{"compound": "OH/H-terminated Si(100)-(2×1) (one of each per dimer, all OH on the same side of the dimer row)", "system": "surface O atom (bonded to H and Si, and to B of the adsorbate; donating an H bond to O; level with the adsorbate-free surface's top heavy atom) beside intact adsorbed BMe3, surface concentration Γ = 0.85 nm⁻²", "method": "r2SCAN on r2SCAN+rVV10 geometries", "remark": "the surface is metastable, as it has a lower form", "ground-state Bader charge of O [e]": -1.50, "q_Bader(O) with the core hole (hole charge included) [e]": -0.92}